First-principles data

## SnSbAsSe in R3m
r2SCAN+rVV10 results
electron effective mass m*: 0.35 m₀